DFT results

Within DD-r2SCANH with spin-orbit coupling, chalcopyrite CdSiAs2 (space group I-42d) is found to have a DD-r²SCANH E_g(min. direct) − E_g(fundamental) of 0.00 eV.
Cu3Zr4Ge8 (space group P-42m, tetragonal) was studied in DFT (r2SCAN), where its formation energy per atom equals -0.47 eV atom⁻¹.